| Compound | Symmetry | Method | ρ(300 K) for 8 nm × 8 nm wire (r2SCAN, SOC-corrected where applicable) [μΩ·cm] | Drude transport lifetime τ_tr at T = 300 K [fs] | Phonon-limited resistivity at 77 K from the Ziman formula (r2SCAN, including any spin-orbit correction) [μΩ·cm] | Drude plasma frequency calculated with r2SCAN [eV] | Phonon-limited TCR at 300 K (r2SCAN, including any SOC correction) [% per K] | Ratio of worst-direction to best-direction resistivity in r2SCAN, after any SOC correction |
|---|---|---|---|---|---|---|---|---|
| RhAs | Pnma | r2SCAN | 58.5 | 8.9 | 9.18 | 3.17 | 0.357 | 2.34 |
| rock-salt holmium monoselenide | Fm-3m, #225 | r2SCAN | 44.7 | 2.98 | 8.19 | 6.74 | 0.340 | 1.00 |